With HSE06 hybrid DFT, we obtain for the (101) surface of FLaPRh in P4/nmm (10.7 Å thick film) a work function φ of 3.8 eV.